First-principles data

Compound	System	Method	Remark	Result
the gas-phase insertion Al(CH3)2Cl + SiCl2 → Al(SiCl3)(CH3)2	-	ωB97X-D3(BJ)	-	Hirshfeld partial charge on Al in the reaction product 0.52 e; Hirshfeld partial charge on Si in the reaction product 0.19 e
gas-phase reaction Al(CH3CH(CH3)O)(CH3)2 + cyclo[OSiH2OSiH2] → Al(OSiH2OSiH2CH3)(CH3CH(CH3)O)(CH3)	second reactant: a molecular model of a siloxane ring of two Si; surface modeled: silica	ωB97X-D3(BJ)	the new group bends back onto the metal, which a surface may not allow	Hirshfeld partial charge on Al in the reaction product 0.57 e; Hirshfeld charge of the reaction-site Si atom in the product 0.46 e
gas-phase insertion pathway from Al(CH3)3 + SiF2 to Al(SiF2CH3)(CH3)2	-	ωB97X-D3(BJ)	-	Hirshfeld partial charge on Al in the reaction product 0.51 e; Hirshfeld partial charge on Si in the reaction product 0.34 e
gas-phase insertion pathway from AlCl3 + SiF2 to Al(SiClF2)Cl2	-	ωB97X-D3(BJ)	-	Hirshfeld partial charge on Al in the reaction product 0.47 e; Hirshfeld partial charge on Si in the reaction product 0.36 e